r2SCAN+rVV10 run on Mn2V3O8 [P63mc] finished: bulk modulus = 153 GPa
r²SCAN run on Ba5Ga6O14 [P21/c] finished: bulk modulus = 90 GPa
r2SCAN+rVV10 run on AgCuAl₂S₄ [I4̄2m, #121] finished: bulk modulus = 84 GPa
r²SCAN run on CuNi₃O₆ [Cmmm, #65] finished: bulk modulus = 222 GPa
r²SCAN run on LaY₃Mn₄Si₄ [P4mm, #99] finished: bulk modulus = 79 GPa
r²SCAN run on LuBi₃O₆ [R3̄, #148] finished: bulk modulus = 60 GPa
r²SCAN run on LuCuS2 [P3m1] finished: bulk modulus = 84 GPa
r²SCAN run on Ce₂CoSi₂ [C2/m, #12] finished: bulk modulus = 66 GPa
r2SCAN+U+rVV10 run on ZrSiO₃ [R3̄, #148] finished: bulk modulus = 118 GPa
r²SCAN run on Ce₅Zr₃O₁₆ [C222, #21] finished: bulk modulus = 165 GPa
r2SCAN+rVV10 run on CaCd₄Te₅ [I4̄m2, #119] finished: bulk modulus = 38 GPa
r2SCAN+rVV10 run on ordered MgTe₀.₇₅Se₀.₂₅ [P4̄3m, #215] finished: bulk modulus = 41 GPa
GGA-PBEsol run on LuHgIn [P63mc] finished: bulk modulus = 75 GPa
r2SCAN+rVV10 run on Cs₆HfS₄ [P6₃mc, #186] finished: bulk modulus = 12 GPa
r2SCAN+U run on Li₄V₃OF₁₁ [P1, #1] finished: bulk modulus = 68 GPa
r²SCAN run on EuGdAlO₄ [I4mm, #107] finished: bulk modulus = 173 GPa